DFT results

amorphous Nb78Ga15Ti7 oxide was studied in r2SCAN+rVV10 (remark: a learned potential made the glass; the cells have voids; this method failed its lab check; its conductivities tend to be low), where its harmonic (Allen-Feldman) thermal conductivity at 600 K equals 0.906 W/m·K.
Within r2SCAN+rVV10, amorphous Ge38In12Te50 (remark: a learned potential made the glass; this method failed its lab check; its conductivities tend to be low) is found to have a harmonic (Allen-Feldman) thermal conductivity at 100 K of 0.152 W/m·K, a harmonic (Allen-Feldman) thermal conductivity at 150 K of 0.159 W/m·K, a harmonic (Allen-Feldman) thermal conductivity at 200 K of 0.162 W/m·K, a harmonic (Allen-Feldman) thermal conductivity at 250 K of 0.163 W/m·K, a harmonic (Allen-Feldman) thermal conductivity at 400 K of 0.165 W/m·K and a harmonic (Allen-Feldman) thermal conductivity at 500 K of 0.165 W/m·K.
silver-selenium-sulfur glass (11 at.% Ag, 60 at.% Se and 29 at.% S) was studied in r2SCAN+rVV10 (remark: a learned potential made the glass; this method failed its lab check; its conductivities tend to be low), where its harmonic (Allen-Feldman) thermal conductivity at 100 K equals 0.139 W/m·K, its harmonic (Allen-Feldman) thermal conductivity at 150 K equals 0.146 W/m·K, its harmonic (Allen-Feldman) thermal conductivity at 200 K equals 0.148 W/m·K, its harmonic (Allen-Feldman) thermal conductivity at 250 K equals 0.149 W/m·K, its harmonic (Allen-Feldman) thermal conductivity at 400 K equals 0.151 W/m·K and its harmonic (Allen-Feldman) thermal conductivity at 500 K equals 0.151 W/m·K.
amorphous As40Ge30Se30 was studied in r2SCAN+rVV10 (remark: a learned potential made the glass; this method failed its lab check; its conductivities tend to be low), where its harmonic (Allen-Feldman) thermal conductivity at 600 K equals 0.188 W/m·K.
Within r2SCAN+rVV10, Si-Zr-P-O glass (cation ratio Si:Zr:P = 71:23:6) (remark: a learned potential made the glass; the cells have voids; this method failed its lab check; its conductivities tend to be low) is found to have a harmonic (Allen-Feldman) thermal conductivity at 100 K of 0.397 W/m·K, a harmonic (Allen-Feldman) thermal conductivity at 150 K of 0.527 W/m·K, a harmonic (Allen-Feldman) thermal conductivity at 200 K of 0.614 W/m·K, a harmonic (Allen-Feldman) thermal conductivity at 250 K of 0.678 W/m·K, a harmonic (Allen-Feldman) thermal conductivity at 400 K of 0.793 W/m·K and a harmonic (Allen-Feldman) thermal conductivity at 500 K of 0.837 W/m·K.
Within r2SCAN+rVV10, an amorphous solid of 15.0% Ga, 25.0% Ge, 60.0% Se by atoms (remark: a learned potential made the glass; this method failed its lab check; its conductivities tend to be low) is found to have a harmonic (Allen-Feldman) thermal conductivity at 100 K of 0.165 W/m·K, a harmonic (Allen-Feldman) thermal conductivity at 150 K of 0.179 W/m·K, a harmonic (Allen-Feldman) thermal conductivity at 200 K of 0.186 W/m·K, a harmonic (Allen-Feldman) thermal conductivity at 250 K of 0.189 W/m·K, a harmonic (Allen-Feldman) thermal conductivity at 400 K of 0.193 W/m·K and a harmonic (Allen-Feldman) thermal conductivity at 500 K of 0.194 W/m·K.
Within r2SCAN+rVV10, Al-Mg-Si-O glass (cation ratio Al:Mg:Si = 40:31:29) (remark: a learned potential made the glass; this method failed its lab check; its conductivities tend to be low) is found to have a harmonic (Allen-Feldman) thermal conductivity at 600 K of 1.47 W/m·K.
Mg-doped Al₂O₃ glass (14 cation % Mg) was studied in r2SCAN+rVV10 (remark: a learned potential made the glass; this method failed its lab check; its conductivities tend to be low), where its harmonic (Allen-Feldman) thermal conductivity at 600 K equals 1.89 W/m·K.
germanium-silicon-antimony-selenium glass (36 at.% Ge, 15 at.% Si, 18 at.% Sb and 31 at.% Se) was studied in r2SCAN+rVV10 (remark: a learned potential made the glass; this method failed its lab check; its conductivities tend to be low), where its harmonic (Allen-Feldman) thermal conductivity at 100 K equals 0.166 W/m·K, its harmonic (Allen-Feldman) thermal conductivity at 150 K equals 0.178 W/m·K, its harmonic (Allen-Feldman) thermal conductivity at 200 K equals 0.183 W/m·K, its harmonic (Allen-Feldman) thermal conductivity at 250 K equals 0.185 W/m·K, its harmonic (Allen-Feldman) thermal conductivity at 400 K equals 0.188 W/m·K and its harmonic (Allen-Feldman) thermal conductivity at 500 K equals 0.189 W/m·K.
Within r2SCAN+rVV10, amorphous Sb38As20Te42 (remark: a learned potential made the glass; this method failed its lab check; its conductivities tend to be low) is found to have a harmonic (Allen-Feldman) thermal conductivity at 100 K of 0.144 W/m·K, a harmonic (Allen-Feldman) thermal conductivity at 150 K of 0.149 W/m·K, a harmonic (Allen-Feldman) thermal conductivity at 200 K of 0.151 W/m·K, a harmonic (Allen-Feldman) thermal conductivity at 250 K of 0.152 W/m·K, a harmonic (Allen-Feldman) thermal conductivity at 400 K of 0.153 W/m·K and a harmonic (Allen-Feldman) thermal conductivity at 500 K of 0.154 W/m·K.
Within r2SCAN+rVV10, Si₁₄.₆Al₁₁.₃Hf₁₀.₆O₅₅.₂N₈.₂ glass (remark: a learned potential made the glass; this method failed its lab check; its conductivities tend to be low) is found to have a harmonic (Allen-Feldman) thermal conductivity at 600 K of 0.971 W/m·K.
arsenic-selenium glass (23 at.% As and 77 at.% Se) was studied in r2SCAN+rVV10 (remark: a learned potential made the glass; this method failed its lab check; its conductivities tend to be low), where its harmonic (Allen-Feldman) thermal conductivity at 600 K equals 0.140 W/m·K.
Within r2SCAN+rVV10, amorphous Si53Na26Zr12Ti9 oxide (remark: a learned potential made the glass; this method failed its lab check; its conductivities tend to be low) is found to have a harmonic (Allen-Feldman) thermal conductivity at 100 K of 0.396 W/m·K, a harmonic (Allen-Feldman) thermal conductivity at 150 K of 0.528 W/m·K, a harmonic (Allen-Feldman) thermal conductivity at 200 K of 0.616 W/m·K, a harmonic (Allen-Feldman) thermal conductivity at 250 K of 0.678 W/m·K, a harmonic (Allen-Feldman) thermal conductivity at 400 K of 0.788 W/m·K and a harmonic (Allen-Feldman) thermal conductivity at 500 K of 0.828 W/m·K.
germanium-antimony-tellurium-sulfur glass (16 at.% Ge, 19 at.% Sb, 22 at.% Te and 43 at.% S) was studied in r2SCAN+rVV10 (remark: a learned potential made the glass; this method failed its lab check; its conductivities tend to be low), where its harmonic (Allen-Feldman) thermal conductivity at 100 K equals 0.129 W/m·K, its harmonic (Allen-Feldman) thermal conductivity at 150 K equals 0.139 W/m·K, its harmonic (Allen-Feldman) thermal conductivity at 200 K equals 0.144 W/m·K, its harmonic (Allen-Feldman) thermal conductivity at 250 K equals 0.146 W/m·K, its harmonic (Allen-Feldman) thermal conductivity at 400 K equals 0.149 W/m·K and its harmonic (Allen-Feldman) thermal conductivity at 500 K equals 0.150 W/m·K.
Within r2SCAN+rVV10, Si₂₆.₅Al₁₃.₆O₃₂.₉N₂₇ glass (remark: a learned potential made the glass; this method failed its lab check; its conductivities tend to be low) is found to have a harmonic (Allen-Feldman) thermal conductivity at 100 K of 0.493 W/m·K, a harmonic (Allen-Feldman) thermal conductivity at 150 K of 0.771 W/m·K, a harmonic (Allen-Feldman) thermal conductivity at 200 K of 0.982 W/m·K, a harmonic (Allen-Feldman) thermal conductivity at 250 K of 1.14 W/m·K, a harmonic (Allen-Feldman) thermal conductivity at 400 K of 1.41 W/m·K and a harmonic (Allen-Feldman) thermal conductivity at 500 K of 1.51 W/m·K.
Within r2SCAN+rVV10, amorphous Ag14Te86 (remark: a learned potential made the glass; this method failed its lab check; its conductivities tend to be low) is found to have a harmonic (Allen-Feldman) thermal conductivity at 600 K of 0.172 W/m·K.
amorphous B39N27H23Si11 at 2.801 g/cm³ was studied in r2SCAN+rVV10 (remark: a learned potential made the glass; the glass is under strong stress; this method failed its lab check; its conductivities tend to be low), where its harmonic (Allen-Feldman) thermal conductivity at 100 K equals 0.439 W/m·K, its harmonic (Allen-Feldman) thermal conductivity at 150 K equals 0.746 W/m·K, its harmonic (Allen-Feldman) thermal conductivity at 200 K equals 1.01 W/m·K, its harmonic (Allen-Feldman) thermal conductivity at 250 K equals 1.22 W/m·K, its harmonic (Allen-Feldman) thermal conductivity at 400 K equals 1.64 W/m·K and its harmonic (Allen-Feldman) thermal conductivity at 500 K equals 1.79 W/m·K.
amorphous Hf31Al30Ti21Y18 oxide was studied in r2SCAN+rVV10 (remark: a learned potential made the glass; this method failed its lab check; its conductivities tend to be low), where its harmonic (Allen-Feldman) thermal conductivity at 600 K equals 1.12 W/m·K.
amorphous Al77Ge13B10 oxide was studied in r2SCAN+rVV10 (remark: a learned potential made the glass; this method failed its lab check; its conductivities tend to be low), where its harmonic (Allen-Feldman) thermal conductivity at 600 K equals 1.58 W/m·K.
amorphous Sn60Ga31W9 oxide was studied in r2SCAN+rVV10 (remark: a learned potential made the glass; this method failed its lab check; its conductivities tend to be low), where its harmonic (Allen-Feldman) thermal conductivity at 600 K equals 0.916 W/m·K.
Within r2SCAN+rVV10, amorphous Hf54Si24Al11Ti11 oxide (remark: a learned potential made the glass; this method failed its lab check; its conductivities tend to be low) is found to have a harmonic (Allen-Feldman) thermal conductivity at 600 K of 0.865 W/m·K.
silicon-arsenic-tellurium-selenium glass (23 at.% Si, 18 at.% As, 18 at.% Te and 41 at.% Se) was studied in r2SCAN+rVV10 (remark: a learned potential made the glass; this method failed its lab check; its conductivities tend to be low), where its harmonic (Allen-Feldman) thermal conductivity at 600 K equals 0.134 W/m·K.
Within r2SCAN+rVV10, gallium-germanium-selenium glass (29 at.% Ga, 13 at.% Ge and 58 at.% Se) (remark: a learned potential made the glass; this method failed its lab check; its conductivities tend to be low) is found to have a harmonic (Allen-Feldman) thermal conductivity at 100 K of 0.189 W/m·K, a harmonic (Allen-Feldman) thermal conductivity at 150 K of 0.208 W/m·K, a harmonic (Allen-Feldman) thermal conductivity at 200 K of 0.216 W/m·K, a harmonic (Allen-Feldman) thermal conductivity at 250 K of 0.221 W/m·K, a harmonic (Allen-Feldman) thermal conductivity at 400 K of 0.226 W/m·K and a harmonic (Allen-Feldman) thermal conductivity at 500 K of 0.227 W/m·K.
Si-Al-P-O glass (cation ratio Si:Al:P = 45:32:23) was studied in r2SCAN+rVV10 (remark: a learned potential made the glass; this method failed its lab check; its conductivities tend to be low), where its harmonic (Allen-Feldman) thermal conductivity at 600 K equals 1.07 W/m·K.
Within r2SCAN+rVV10, Ti-Ta-Al-O glass (cation ratio Ti:Ta:Al = 53:36:11) (remark: a learned potential made the glass; this method failed its lab check; its conductivities tend to be low) is found to have a harmonic (Allen-Feldman) thermal conductivity at 600 K of 1.03 W/m·K.
Si₃₃.₄Zr₄.₁O₃₇.₅N₂₅ glass was studied in r2SCAN+rVV10 (remark: a learned potential made the glass; this method failed its lab check; its conductivities tend to be low), where its harmonic (Allen-Feldman) thermal conductivity at 600 K equals 1.22 W/m·K.
Within r2SCAN+rVV10, Al-Si-Na-O glass (cation ratio Al:Si:Na = 55:29:16) (remark: a learned potential made the glass; this method failed its lab check; its conductivities tend to be low) is found to have a harmonic (Allen-Feldman) thermal conductivity at 600 K of 1.21 W/m·K.
SiC₆.₁₄₃ glass (2.737 g/cm3) was studied in r2SCAN+rVV10 (remark: a learned potential made the glass; this method failed its lab check; its conductivities tend to be low), where its harmonic (Allen-Feldman) thermal conductivity at 100 K equals 0.444 W/m·K, its harmonic (Allen-Feldman) thermal conductivity at 150 K equals 0.763 W/m·K, its harmonic (Allen-Feldman) thermal conductivity at 200 K equals 1.05 W/m·K, its harmonic (Allen-Feldman) thermal conductivity at 250 K equals 1.29 W/m·K, its harmonic (Allen-Feldman) thermal conductivity at 400 K equals 1.76 W/m·K and its harmonic (Allen-Feldman) thermal conductivity at 500 K equals 1.94 W/m·K.
amorphous C78Si12N10 at 2.851 g/cm³ was studied in r2SCAN+rVV10 (remark: a learned potential made the glass; the alloy has partly unmixed; this method failed its lab check; its conductivities tend to be low), where its harmonic (Allen-Feldman) thermal conductivity at 100 K equals 0.439 W/m·K, its harmonic (Allen-Feldman) thermal conductivity at 150 K equals 0.794 W/m·K, its harmonic (Allen-Feldman) thermal conductivity at 200 K equals 1.13 W/m·K, its harmonic (Allen-Feldman) thermal conductivity at 250 K equals 1.41 W/m·K, its harmonic (Allen-Feldman) thermal conductivity at 400 K equals 1.99 W/m·K and its harmonic (Allen-Feldman) thermal conductivity at 500 K equals 2.21 W/m·K.
amorphous Al33Si31Hf24Mg12 oxide was studied in r2SCAN+rVV10 (remark: a learned potential made the glass; this method failed its lab check; its conductivities tend to be low), where its harmonic (Allen-Feldman) thermal conductivity at 600 K equals 1.03 W/m·K.
Ta-Mg-Al-O glass (cation ratio Ta:Mg:Al = 74:19:7) was studied in r2SCAN+rVV10 (remark: a learned potential made the glass; this method failed its lab check; its conductivities tend to be low), where its harmonic (Allen-Feldman) thermal conductivity at 100 K equals 0.366 W/m·K, its harmonic (Allen-Feldman) thermal conductivity at 150 K equals 0.501 W/m·K, its harmonic (Allen-Feldman) thermal conductivity at 200 K equals 0.601 W/m·K, its harmonic (Allen-Feldman) thermal conductivity at 250 K equals 0.674 W/m·K, its harmonic (Allen-Feldman) thermal conductivity at 400 K equals 0.798 W/m·K and its harmonic (Allen-Feldman) thermal conductivity at 500 K equals 0.839 W/m·K.
Within r2SCAN+rVV10, Sn-Al-In-O glass (cation ratio Sn:Al:In = 68:18:14) (remark: a learned potential made the glass; this method failed its lab check; its conductivities tend to be low) is found to have a harmonic (Allen-Feldman) thermal conductivity at 100 K of 0.417 W/m·K, a harmonic (Allen-Feldman) thermal conductivity at 150 K of 0.566 W/m·K, a harmonic (Allen-Feldman) thermal conductivity at 200 K of 0.673 W/m·K, a harmonic (Allen-Feldman) thermal conductivity at 250 K of 0.750 W/m·K, a harmonic (Allen-Feldman) thermal conductivity at 400 K of 0.874 W/m·K and a harmonic (Allen-Feldman) thermal conductivity at 500 K of 0.912 W/m·K.